Relaxed structures from a DFT study of B substituting for Si at the coincidence interface of Pnma NiSi(010) with Ta-terminated WC-type TaN(0001)

They can include metastable forms and reference structures, such as a clean host or a free molecule. Learned potentials proposed many of the starting structures, and made any amorphous part.

A slab (BN57Ni72Si71Ta76), relaxed in r2SCAN with the first 58 atoms held:
277
Lattice="5.1101 5.5699 0 -15.3303 11.1397 0 0 0 34.4" pbc="T T F"
N -0.074 0.085 13.691
N -1.903 2.437 13.698
N 1.021 2.714 13.693
N -3.801 4.75 13.738
N -0.84 5.051 13.725
N 2.139 5.364 13.677
N 0.242 7.666 13.691
N -10.554 9.184 13.733
N -7.588 9.476 13.725
N -4.634 9.766 13.745
N -12.416 11.509 13.699
N -9.488 11.824 13.68
N -6.497 12.125 13.7
N -11.359 14.149 13.678
N -8.415 14.457 13.674
N -8.675 6.841 13.757
N -5.695 7.109 13.754
N -2.747 7.384 13.77
N -1.7 10.045 13.775
Ta 0.819 4.392 15.137
Ta 1.862 7.042 15.098
Ta -7.904 11.197 15.1
Ta -12.706 13.131 15.128
Ta -9.766 13.466 15.105
Ta -6.839 13.784 15.136
Ta -0.34 1.745 15.156
Ta -2.147 4.115 15.248
Ta 3.726 4.629 15.182
Ta -7.13 6.185 15.24
Ta -4.139 6.348 15.224
Ta -1.116 6.737 15.195
Ta -8.928 8.512 15.241
Ta -5.986 8.781 15.188
Ta -3.072 9.076 15.245
Ta -0.087 9.301 15.15
Ta -13.846 10.562 15.159
Ta -10.824 10.837 15.226
Ta -4.951 11.445 15.183
Si 2.403 5.701 17.246
Ni -6.505 12.171 17.19
Ni 1.123 1.718 17.268
Si -0.159 3.743 17.339
Ni 0.737 7.537 17.307
Si -10.601 8.76 17.346
Si -7.922 10.109 17.319
Si -12.514 11.301 17.301
Si -9.82 14.911 17.269
Ni -1.857 2.303 17.388
Si -2.525 5.937 17.367
Si -5.017 9.732 17.426
Si -2.6 10.581 17.409
Ni -8.991 12.522 17.361
Ni -11.563 13.456 17.361
Si -5.064 4.278 17.529
Ni -9.11 6.964 17.486
Ni -4.237 7.472 17.526
Ni -6.747 7.99 17.485
Ni -1.676 8.162 17.463
Ta -0.317 1.745 6.504
Ta -5.16 3.797 6.535
Ta -2.203 4.093 6.522
Ta 0.757 4.385 6.508
Ta 3.72 4.674 6.5
Ta -7.036 6.135 6.544
Ta -4.082 6.433 6.542
Ta -1.127 6.73 6.529
Ta 1.832 7.024 6.513
Ta -8.913 8.476 6.529
Ta -5.958 8.771 6.54
Ta -3.004 9.069 6.544
Ta -13.758 10.533 6.501
Ta -10.796 10.822 6.509
Ta -7.837 11.113 6.519
Ta -4.88 11.408 6.534
Ta -12.685 13.173 6.5
Ta -9.722 13.462 6.502
Ta -6.761 13.753 6.514
N -0.048 0.083 7.969
N -1.935 2.432 7.981
N 1.026 2.723 7.971
N -3.819 4.775 8.005
N -0.861 5.069 7.99
N 2.1 5.362 7.974
N -8.652 6.82 8.007
N -5.698 7.114 8.014
N -2.743 7.412 8.011
N 0.214 7.707 7.996
N -10.532 9.165 7.986
N -7.575 9.456 7.999
N -4.619 9.752 8.011
N -1.666 10.049 8.014
N -12.418 11.513 7.971
N -9.458 11.803 7.977
N -6.498 12.096 7.99
N -11.344 14.153 7.967
N -8.382 14.444 7.972
Ta -0.329 1.746 9.38
Ta -5.173 3.797 9.415
Ta -2.214 4.091 9.402
Ta 0.746 4.385 9.385
Ta 3.705 4.677 9.376
Ta -7.054 6.139 9.427
Ta -4.097 6.434 9.424
Ta -1.139 6.729 9.409
Ta 1.821 7.023 9.388
Ta -8.934 8.484 9.41
Ta -5.976 8.777 9.42
Ta -3.021 9.071 9.427
Ta -13.776 10.539 9.378
Ta -10.817 10.83 9.387
Ta -7.858 11.123 9.395
Ta -4.899 11.416 9.414
Ta -12.701 13.177 9.376
Ta -9.742 13.469 9.376
Ta -6.782 13.762 9.39
N -0.055 0.083 10.824
N -1.933 2.433 10.835
N 1.022 2.723 10.825
N 2.1 5.359 10.825
N -10.543 9.173 10.845
N -12.426 11.514 10.828
N -9.472 11.806 10.831
N -6.507 12.104 10.843
N -11.352 14.155 10.82
N -8.392 14.45 10.824
N -3.821 4.771 10.867
N -0.863 5.066 10.851
N -8.66 6.827 10.871
N -5.705 7.114 10.878
N -2.748 7.409 10.877
N 0.211 7.704 10.851
N -7.586 9.46 10.856
N -4.627 9.754 10.873
N -1.673 10.047 10.881
Ta -0.326 1.746 12.269
Ta -5.168 3.787 12.303
Ta -2.205 4.087 12.304
Ta 0.755 4.381 12.273
Ta 3.706 4.676 12.267
Ta -7.055 6.138 12.331
Ta -4.093 6.426 12.326
Ta -1.135 6.72 12.303
Ta 1.833 7.02 12.264
Ta -8.935 8.492 12.311
Ta -5.978 8.777 12.313
Ta -3.019 9.065 12.332
Ta -13.778 10.54 12.269
Ta -10.822 10.831 12.289
Ta -7.861 11.127 12.272
Ta -4.901 11.421 12.305
Ta -12.703 13.177 12.261
Ta -9.748 13.473 12.253
Ta -6.784 13.772 12.279
Si -0.547 1.059 18.809
Ni 3.728 4.477 18.804
Si 2.018 2.979 18.874
Ni -14.129 10.66 18.908
Si -7.915 13.855 18.853
Si -3.297 3.027 19.015
Ni -1.587 4.535 19.008
Ni 0.965 5.113 18.954
Si -0.667 6.735 18.995
Ni -11.552 10.016 19.028
Si -10.636 12.149 18.974
Ni -4.057 5.277 19.218
Si -5.769 6.774 19.164
Si -8.235 8.353 19.189
Si -3.159 8.531 19.223
Ni -6.534 10.003 19.183
Si -5.615 12.19 19.239
Ni -1.455 10.082 19.289
Ni -8.999 10.615 19.258
Ni -3.974 10.689 19.324
Ni 1.032 1.665 20.543
Ni -1.573 2.333 20.53
Si 2.674 5.708 20.507
Ni -11.705 13.509 20.53
Si -10.008 15.004 20.545
Si 0.109 3.841 20.61
Si -12.58 11.321 20.603
Ni 0.985 7.25 20.688
Ni -9.125 12.826 20.674
Si -2.408 5.775 20.783
Ni -1.547 7.942 20.825
Si -10.058 9.385 20.775
Si -7.454 11.277 20.842
Ni -6.623 13.476 20.811
Si -4.963 3.879 20.85
Si -7.491 5.751 20.938
Ni -9.192 7.222 20.936
Ni -4.113 7.265 20.896
Ni -6.652 7.924 20.947
Si -4.99 9.444 20.922
Si -0.579 1.083 22.193
Si 1.982 2.923 22.214
Ni 3.659 4.461 22.176
Ni -14.213 10.737 22.241
Si -3.092 2.915 22.341
Ni -1.429 4.44 22.349
Ni 1.122 5.116 22.277
Ni -11.67 10.066 22.35
Si -10.796 12.262 22.266
Si -8.248 14.138 22.335
Si -0.557 6.633 22.408
Ni -9.123 10.727 22.389
Ni -3.994 5.129 22.49
Si -3.126 8.523 22.539
Si -5.705 12.212 22.531
Si -5.685 6.644 22.592
Si -8.239 8.54 22.566
Ni -6.554 10.036 22.593
Ni -1.437 10.028 22.57
Ni -4.003 10.698 22.6
Ni 0.998 1.678 23.944
Si 2.791 5.702 23.94
Ni -11.796 13.544 23.898
Si -10.124 15.055 23.875
Ni -1.452 2.276 23.953
Si 0.199 3.827 23.95
Ni 1.084 7.185 23.994
Si -12.592 11.361 23.975
Ni -9.235 12.89 23.968
Si -2.366 5.728 24.072
Ni -1.475 7.904 24.135
Si -10.151 9.495 24.068
Si -7.586 11.362 24.146
Ni -6.696 13.556 24.104
Si -4.907 3.845 24.178
Ni -4.051 7.228 24.203
Ni -9.226 7.253 24.178
Si -7.515 5.703 24.3
Ni -6.646 7.896 24.28
Si -4.972 9.426 24.283
B -0.576 0.882 25.299
Ni -14.279 10.779 25.425
Si -2.971 2.869 25.565
Ni -1.336 4.443 25.576
Ni 3.678 4.507 25.595
Ni 1.181 5.02 25.587
Si -10.744 12.483 25.634
Si -8.332 14.255 25.644
Si 2.002 2.826 25.744
Si -0.433 6.57 25.744
Ni -9.21 10.781 25.665
Si -3.031 8.554 25.795
Si -8.384 8.669 25.766
Ni -6.65 10.095 25.807
Ni -11.74 10.247 25.798
Si -5.793 12.263 25.781
Ni -3.9 5.04 25.877
Si -5.61 6.558 25.908
Ni -1.31 9.994 25.946
Ni -4.069 10.748 25.912
Ni 0.643 1.388 26.995
Ni 1.364 7.022 27.17
Ni -6.771 7.967 27.163
Si -1.544 1.325 27.342
Si 0.038 3.597 27.323
Ni -3.969 7.237 27.296
Ni -9.35 7.411 27.307
Ni -1.376 7.783 27.339
Si -12.617 11.784 27.308
Ni -6.893 13.581 27.284
Ni -11.529 13.88 27.324
Si -2.237 5.745 27.42
Si -4.703 3.525 27.491
Si -7.59 5.979 27.516
Si -10.212 9.469 27.466
Si -10.253 15.895 27.458
Si -5.082 9.265 27.569
Si -8.032 11.505 27.561
Ni -2.373 3.533 27.651
Si 2.305 4.722 27.652
Ni -10.336 11.69 27.735
Ni -2.947 9.489 27.886
Ni -5.884 11.284 27.855
Si -9.215 13.71 27.888

A slab (BN57Ni72Si71Ta76), relaxed in r2SCAN with the first 58 atoms held:
277
Lattice="5.1101 5.5699 0 -15.3303 11.1397 0 0 0 34.4" pbc="T T F"
N -0.074 0.085 13.691
N -1.903 2.437 13.698
N 1.021 2.714 13.693
N -3.801 4.75 13.738
N -0.84 5.051 13.725
N 2.139 5.364 13.677
N 0.242 7.666 13.691
N -10.554 9.184 13.733
N -7.588 9.476 13.725
N -4.634 9.766 13.745
N -12.416 11.509 13.699
N -9.488 11.824 13.68
N -6.497 12.125 13.7
N -11.359 14.149 13.678
N -8.415 14.457 13.674
N -8.675 6.841 13.757
N -5.695 7.109 13.754
N -2.747 7.384 13.77
N -1.7 10.045 13.775
Ta 0.819 4.392 15.137
Ta 1.862 7.042 15.098
Ta -7.904 11.197 15.1
Ta -12.706 13.131 15.128
Ta -9.766 13.466 15.105
Ta -6.839 13.784 15.136
Ta -0.34 1.745 15.156
Ta -2.147 4.115 15.248
Ta 3.726 4.629 15.182
Ta -7.13 6.185 15.24
Ta -4.139 6.348 15.224
Ta -1.116 6.737 15.195
Ta -8.928 8.512 15.241
Ta -5.986 8.781 15.188
Ta -3.072 9.076 15.245
Ta -0.087 9.301 15.15
Ta -13.846 10.562 15.159
Ta -10.824 10.837 15.226
Ta -4.951 11.445 15.183
Si 2.403 5.701 17.246
Ni -6.505 12.171 17.19
Ni 1.123 1.718 17.268
Si -0.159 3.743 17.339
Ni 0.737 7.537 17.307
Si -10.601 8.76 17.346
Si -7.922 10.109 17.319
Si -12.514 11.301 17.301
Si -9.82 14.911 17.269
Ni -1.857 2.303 17.388
Si -2.525 5.937 17.367
Si -5.017 9.732 17.426
Si -2.6 10.581 17.409
Ni -8.991 12.522 17.361
Ni -11.563 13.456 17.361
Si -5.064 4.278 17.529
Ni -9.11 6.964 17.486
Ni -4.237 7.472 17.526
Ni -6.747 7.99 17.485
Ni -1.676 8.162 17.463
Ta -0.317 1.745 6.503
Ta -5.16 3.797 6.535
Ta -2.203 4.093 6.522
Ta 0.757 4.385 6.508
Ta 3.72 4.674 6.5
Ta -7.036 6.136 6.544
Ta -4.082 6.434 6.542
Ta -1.127 6.73 6.529
Ta 1.832 7.024 6.513
Ta -8.913 8.476 6.529
Ta -5.958 8.771 6.54
Ta -3.004 9.069 6.544
Ta -13.758 10.533 6.501
Ta -10.797 10.822 6.509
Ta -7.837 11.113 6.519
Ta -4.88 11.408 6.534
Ta -12.685 13.173 6.5
Ta -9.722 13.462 6.502
Ta -6.761 13.753 6.514
N -0.049 0.083 7.968
N -1.935 2.432 7.981
N 1.026 2.723 7.971
N -3.819 4.775 8.005
N -0.861 5.069 7.99
N 2.1 5.362 7.974
N -8.652 6.82 8.007
N -5.698 7.114 8.014
N -2.743 7.412 8.011
N 0.214 7.707 7.996
N -10.532 9.165 7.986
N -7.575 9.456 7.998
N -4.619 9.752 8.011
N -1.666 10.049 8.014
N -12.418 11.513 7.97
N -9.458 11.803 7.977
N -6.498 12.096 7.99
N -11.344 14.153 7.967
N -8.382 14.444 7.972
Ta -0.329 1.746 9.38
Ta -5.173 3.797 9.415
Ta -2.214 4.091 9.402
Ta 0.746 4.385 9.384
Ta 3.705 4.677 9.376
Ta -7.054 6.139 9.427
Ta -4.097 6.434 9.424
Ta -1.139 6.729 9.409
Ta 1.821 7.023 9.387
Ta -8.934 8.484 9.41
Ta -5.976 8.777 9.42
Ta -3.021 9.071 9.427
Ta -13.776 10.539 9.378
Ta -10.817 10.83 9.387
Ta -7.858 11.123 9.395
Ta -4.899 11.416 9.414
Ta -12.701 13.177 9.376
Ta -9.742 13.469 9.376
Ta -6.782 13.762 9.39
N -0.055 0.083 10.824
N -1.933 2.433 10.835
N 1.021 2.723 10.825
N 2.099 5.359 10.825
N -10.544 9.173 10.845
N -12.426 11.514 10.828
N -9.472 11.806 10.831
N -6.507 12.104 10.843
N -11.352 14.155 10.82
N -8.393 14.45 10.824
N -3.821 4.771 10.866
N -0.863 5.066 10.85
N -8.66 6.827 10.871
N -5.705 7.114 10.878
N -2.748 7.409 10.876
N 0.211 7.704 10.85
N -7.586 9.46 10.856
N -4.627 9.754 10.873
N -1.673 10.048 10.881
Ta -0.326 1.746 12.269
Ta -5.168 3.787 12.303
Ta -2.205 4.087 12.304
Ta 0.755 4.381 12.273
Ta 3.706 4.676 12.266
Ta -7.055 6.138 12.331
Ta -4.094 6.426 12.326
Ta -1.135 6.72 12.303
Ta 1.833 7.02 12.264
Ta -8.935 8.492 12.311
Ta -5.978 8.777 12.313
Ta -3.019 9.065 12.332
Ta -13.778 10.54 12.269
Ta -10.822 10.831 12.289
Ta -7.861 11.127 12.272
Ta -4.901 11.421 12.305
Ta -12.703 13.176 12.261
Ta -9.748 13.473 12.253
Ta -6.784 13.772 12.279
Si -0.543 1.054 18.805
Ni 3.73 4.474 18.803
Si 2.024 2.972 18.877
Ni -14.127 10.652 18.912
Si -7.939 13.861 18.868
Si -3.296 3.031 19.011
Ni -1.582 4.534 19.006
Ni 0.972 5.109 18.957
Si -0.664 6.732 18.992
Ni -11.559 10.012 19.03
Si -10.639 12.147 18.977
Ni -4.054 5.281 19.212
Si -5.77 6.773 19.162
Si -8.239 8.349 19.189
Si -3.16 8.534 19.221
Ni -6.541 9.999 19.185
Si -5.627 12.186 19.24
Ni -1.455 10.083 19.287
Ni -9.01 10.606 19.259
Ni -3.978 10.69 19.324
Ni 1.036 1.656 20.547
Ni -1.569 2.328 20.52
Si 2.687 5.702 20.51
Ni -11.701 13.502 20.541
Si 0.114 3.83 20.602
Si -12.581 11.308 20.614
Si -10.009 15.001 20.553
Ni 0.991 7.249 20.678
Ni -9.138 12.817 20.689
Si -4.96 3.886 20.845
Si -2.403 5.782 20.774
Ni -1.542 7.945 20.82
Si -10.073 9.377 20.78
Si -7.468 11.268 20.847
Ni -6.637 13.468 20.815
Si -7.492 5.749 20.937
Ni -9.199 7.214 20.93
Ni -4.111 7.264 20.892
Ni -6.654 7.92 20.945
Si -4.993 9.439 20.918
Si -0.579 1.077 22.195
Si 2.001 2.921 22.209
Ni 3.673 4.457 22.198
Si -3.102 2.934 22.319
Ni -1.424 4.449 22.33
Ni 1.124 5.114 22.259
Ni -14.216 10.726 22.263
Si -10.809 12.245 22.284
Si -0.547 6.642 22.403
Ni -11.687 10.051 22.368
Ni -9.135 10.71 22.399
Si -8.264 14.122 22.354
Ni -3.982 5.135 22.49
Si -3.118 8.522 22.534
Si -5.715 12.201 22.529
Si -5.679 6.641 22.588
Si -8.243 8.521 22.562
Ni -6.561 10.024 22.593
Ni -1.428 10.027 22.566
Ni -4.008 10.69 22.591
Ni 1.027 1.676 23.913
Ni -1.477 2.324 23.897
Si 0.201 3.847 23.942
Si 2.746 5.668 23.923
Ni -11.789 13.515 23.92
Si -10.119 15.068 23.932
Ni 1.091 7.213 23.991
Si -12.632 11.31 24.022
Ni -9.247 12.88 23.996
Si -2.341 5.73 24.073
Ni -1.46 7.915 24.131
Si -10.152 9.447 24.058
Si -7.6 11.344 24.149
Ni -6.715 13.529 24.11
Si -4.878 3.851 24.187
Ni -9.232 7.224 24.171
Ni -4.035 7.222 24.197
Si -7.511 5.695 24.29
Ni -6.643 7.886 24.273
Si -4.969 9.416 24.275
Si -0.615 1.068 25.57
Si -2.901 2.842 25.614
Ni -1.308 4.473 25.602
Ni 1.194 5.072 25.585
Ni -14.267 10.733 25.638
Ni -9.216 10.728 25.648
Si -10.802 12.357 25.62
Si 1.931 2.863 25.701
Ni 3.659 4.452 25.658
Si -8.32 14.156 25.741
Si -0.4 6.625 25.757
Si -8.387 8.624 25.766
Si -3.029 8.556 25.789
Ni -11.735 10.133 25.799
Ni -6.659 10.07 25.796
Si -5.788 12.23 25.786
Ni -3.872 5.051 25.882
Si -5.596 6.558 25.898
Ni -1.301 9.995 25.929
Ni -4.063 10.73 25.906
B -10.106 14.841 26.67
Ni 1.42 7.073 27.226
Ni -6.766 7.955 27.163
Ni 0.792 1.611 27.251
Ni -3.965 7.243 27.297
Ni -9.347 7.359 27.319
Ni -1.367 7.825 27.337
Ni -6.863 13.499 27.338
Ni -11.681 13.752 27.266
Si 0.062 3.767 27.419
Si -2.21 5.802 27.423
Si -12.666 11.563 27.371
Si -4.705 3.56 27.479
Si -7.562 5.965 27.502
Si -10.196 9.405 27.512
Si -8.062 11.423 27.548
Si 2.309 4.824 27.644
Si -5.075 9.245 27.566
Ni -2.402 3.625 27.703
Ni -10.371 11.601 27.712
Si -1.464 1.524 27.85
Ni -2.947 9.493 27.891
Ni -5.905 11.235 27.859
Si -9.216 13.598 28.002

A slab (BN57Ni72Si71Ta76), relaxed in r2SCAN with the first 58 atoms held:
277
Lattice="5.1101 5.5699 0 -15.3303 11.1397 0 0 0 34.4" pbc="T T F"
N -0.074 0.085 13.691
N -1.903 2.437 13.698
N 1.021 2.714 13.693
N -3.801 4.75 13.738
N -0.84 5.051 13.725
N 2.139 5.364 13.677
N 0.242 7.666 13.691
N -10.554 9.184 13.733
N -7.588 9.476 13.725
N -4.634 9.766 13.745
N -12.416 11.509 13.699
N -9.488 11.824 13.68
N -6.497 12.125 13.7
N -11.359 14.149 13.678
N -8.415 14.457 13.674
N -8.675 6.841 13.757
N -5.695 7.109 13.754
N -2.747 7.384 13.77
N -1.7 10.045 13.775
Ta 0.819 4.392 15.137
Ta 1.862 7.042 15.098
Ta -7.904 11.197 15.1
Ta -12.706 13.131 15.128
Ta -9.766 13.466 15.105
Ta -6.839 13.784 15.136
Ta -0.34 1.745 15.156
Ta -2.147 4.115 15.248
Ta 3.726 4.629 15.182
Ta -7.13 6.185 15.24
Ta -4.139 6.348 15.224
Ta -1.116 6.737 15.195
Ta -8.928 8.512 15.241
Ta -5.986 8.781 15.188
Ta -3.072 9.076 15.245
Ta -0.087 9.301 15.15
Ta -13.846 10.562 15.159
Ta -10.824 10.837 15.226
Ta -4.951 11.445 15.183
Si 2.403 5.701 17.246
Ni -6.505 12.171 17.19
Ni 1.123 1.718 17.268
Si -0.159 3.743 17.339
Ni 0.737 7.537 17.307
Si -10.601 8.76 17.346
Si -7.922 10.109 17.319
Si -12.514 11.301 17.301
Si -9.82 14.911 17.269
Ni -1.857 2.303 17.388
Si -2.525 5.937 17.367
Si -5.017 9.732 17.426
Si -2.6 10.581 17.409
Ni -8.991 12.522 17.361
Ni -11.563 13.456 17.361
Si -5.064 4.278 17.529
Ni -9.11 6.964 17.486
Ni -4.237 7.472 17.526
Ni -6.747 7.99 17.485
Ni -1.676 8.162 17.463
Ta -0.317 1.745 6.504
Ta -5.16 3.797 6.535
Ta -2.203 4.093 6.522
Ta 0.757 4.385 6.508
Ta 3.72 4.674 6.5
Ta -7.036 6.136 6.544
Ta -4.082 6.434 6.542
Ta -1.127 6.73 6.529
Ta 1.832 7.024 6.513
Ta -8.913 8.476 6.529
Ta -5.958 8.771 6.54
Ta -3.004 9.069 6.544
Ta -13.758 10.533 6.501
Ta -10.796 10.822 6.509
Ta -7.837 11.113 6.519
Ta -4.88 11.408 6.534
Ta -12.685 13.173 6.5
Ta -9.722 13.462 6.502
Ta -6.761 13.753 6.514
N -0.048 0.083 7.969
N -1.935 2.432 7.981
N 1.026 2.723 7.971
N -3.819 4.775 8.005
N -0.861 5.069 7.99
N 2.1 5.362 7.974
N -8.652 6.82 8.007
N -5.698 7.114 8.014
N -2.743 7.412 8.011
N 0.214 7.707 7.996
N -10.532 9.165 7.986
N -7.575 9.456 7.999
N -4.619 9.752 8.011
N -1.666 10.049 8.014
N -12.418 11.513 7.971
N -9.458 11.803 7.977
N -6.498 12.096 7.99
N -11.344 14.153 7.967
N -8.382 14.444 7.972
Ta -0.329 1.746 9.38
Ta -5.173 3.797 9.415
Ta -2.214 4.091 9.402
Ta 0.746 4.385 9.385
Ta 3.705 4.677 9.376
Ta -7.054 6.139 9.427
Ta -4.097 6.434 9.424
Ta -1.139 6.729 9.409
Ta 1.821 7.023 9.388
Ta -8.934 8.484 9.41
Ta -5.976 8.777 9.42
Ta -3.021 9.071 9.427
Ta -13.776 10.539 9.378
Ta -10.817 10.83 9.387
Ta -7.858 11.123 9.395
Ta -4.899 11.416 9.414
Ta -12.701 13.177 9.376
Ta -9.742 13.469 9.376
Ta -6.782 13.762 9.39
N -0.055 0.083 10.824
N -1.933 2.433 10.835
N 1.021 2.723 10.825
N 2.1 5.359 10.825
N -10.544 9.173 10.845
N -12.426 11.514 10.828
N -9.472 11.806 10.831
N -6.507 12.104 10.843
N -11.352 14.155 10.82
N -8.392 14.45 10.824
N -3.821 4.771 10.867
N -0.863 5.066 10.851
N -8.66 6.827 10.871
N -5.705 7.114 10.878
N -2.748 7.409 10.877
N 0.211 7.704 10.851
N -7.586 9.46 10.856
N -4.627 9.754 10.873
N -1.673 10.047 10.881
Ta -0.326 1.746 12.269
Ta -5.168 3.787 12.303
Ta -2.205 4.087 12.304
Ta 0.755 4.381 12.273
Ta 3.706 4.676 12.267
Ta -7.055 6.138 12.331
Ta -4.093 6.426 12.326
Ta -1.135 6.72 12.303
Ta 1.833 7.02 12.264
Ta -8.935 8.492 12.311
Ta -5.978 8.777 12.313
Ta -3.019 9.065 12.332
Ta -13.778 10.54 12.27
Ta -10.822 10.831 12.289
Ta -7.861 11.127 12.272
Ta -4.901 11.421 12.305
Ta -12.703 13.177 12.261
Ta -9.748 13.473 12.253
Ta -6.784 13.772 12.279
Si -0.545 1.054 18.808
Ni 3.727 4.473 18.805
Si 2.021 2.969 18.881
Ni -14.129 10.653 18.914
Si -7.938 13.865 18.865
Si -3.296 3.024 19.014
Ni -1.584 4.529 19.006
Ni 0.97 5.105 18.958
Si -0.664 6.729 18.991
Ni -11.557 10.015 19.03
Si -10.64 12.15 18.978
Ni -4.053 5.277 19.213
Si -5.767 6.771 19.16
Si -8.239 8.354 19.187
Si -3.159 8.533 19.22
Ni -6.538 10.005 19.184
Si -5.621 12.192 19.24
Ni -1.454 10.081 19.285
Ni -9.007 10.612 19.258
Ni -3.976 10.691 19.322
Ni -1.575 2.321 20.527
Si 2.679 5.695 20.515
Ni -11.703 13.505 20.543
Ni 1.032 1.653 20.554
Si 0.107 3.825 20.605
Si -12.579 11.311 20.617
Si -10.01 15.004 20.557
Ni 0.984 7.242 20.682
Ni -9.134 12.823 20.686
Si -4.961 3.88 20.843
Si -2.403 5.776 20.776
Ni -1.543 7.939 20.82
Si -10.068 9.385 20.78
Si -7.463 11.279 20.84
Ni -6.632 13.477 20.814
Si -7.491 5.75 20.933
Ni -9.196 7.221 20.93
Ni -4.106 7.263 20.89
Ni -6.65 7.922 20.94
Si -4.987 9.44 20.915
Si -0.59 1.066 22.202
Si 1.996 2.917 22.215
Ni 3.666 4.449 22.203
Si -3.113 2.921 22.326
Ni -1.434 4.44 22.336
Ni 1.107 5.106 22.267
Ni -14.217 10.724 22.265
Si -10.803 12.259 22.288
Si -0.56 6.637 22.413
Ni -11.677 10.058 22.369
Ni -9.127 10.725 22.396
Si -8.256 14.128 22.355
Ni -3.979 5.127 22.49
Si -3.115 8.518 22.538
Si -5.714 12.21 22.528
Si -5.664 6.638 22.573
Si -8.24 8.541 22.55
Ni -6.555 10.035 22.58
Ni -1.425 10.02 22.558
Ni -4.005 10.695 22.587
Ni 1.022 1.673 23.91
Ni -1.503 2.312 23.906
Si 2.697 5.635 23.928
Ni -11.788 13.52 23.939
Si -10.111 15.059 23.943
Si 0.18 3.829 23.956
Ni 1.072 7.203 24.009
Si -12.593 11.334 24.011
Ni -9.231 12.873 23.99
Si -2.344 5.717 24.088
Ni -1.464 7.904 24.148
Si -10.138 9.471 24.067
Ni -6.695 13.54 24.122
Si -4.889 3.849 24.186
Si -7.5 5.72 24.244
Ni -9.226 7.25 24.154
Ni -4.035 7.225 24.202
Ni -6.631 7.896 24.234
Si -7.579 11.342 24.159
Si -4.974 9.421 24.261
Si -0.66 0.993 25.504
Si -2.933 2.859 25.619
Ni 3.601 4.393 25.618
Ni -1.32 4.464 25.638
Ni 1.147 5.022 25.618
Ni -14.212 10.761 25.558
Ni -9.19 10.718 25.682
Si -10.725 12.429 25.664
Si -8.332 14.208 25.678
Si 1.905 2.767 25.777
Si -0.42 6.619 25.8
Si -8.33 8.613 25.761
Si -3.052 8.58 25.798
Ni -6.635 10.075 25.824
Ni -11.703 10.166 25.815
Ni -4.045 10.773 25.827
Si -5.778 12.264 25.802
Ni -3.88 5.054 25.883
Si -5.605 6.539 25.892
Ni -1.322 10.021 25.901
B -7.55 5.994 27.008
Ni 1.406 7.066 27.24
Ni -6.758 7.844 27.167
Ni 0.677 1.363 27.301
Ni -9.169 7.223 27.274
Ni -4.014 7.29 27.299
Ni -1.443 7.889 27.321
Si -12.604 11.632 27.336
Ni -6.899 13.549 27.314
Ni -11.622 13.749 27.33
Si 0.052 3.638 27.426
Si -2.259 5.836 27.433
Si -10.125 9.316 27.447
Si -4.743 3.575 27.473
Si -10.349 15.832 27.517
Si 2.293 4.828 27.633
Si -5.1 9.277 27.557
Si -8.02 11.448 27.598
Ni -2.426 3.634 27.718
Ni -10.331 11.564 27.742
Ni -2.961 9.821 27.765
Si -1.525 1.516 27.86
Ni -5.863 11.292 27.872
Si -9.28 13.63 27.856
